According to r2SCAN, monoclinic Ba4Ag3Au (Pm) has a nearest-neighbour spacing d(Ag–Ag) of 2.94 angstrom, a NN Ag–Au separation of 3.03 angstrom, a NN Ba–Ag separation of 3.42 angstrom and a NN Ba–Au separation of 3.44 angstrom.